DFT results

With HSE06 hybrid DFT, we obtain for chalcopyrite copper aluminium ditelluride (-1.5% (100) biaxial strain) a calculated band gap of 2.3 eV. Experimentally, unstrained CuAlTe2 (I-42d) has a band gap of 2.06 eV.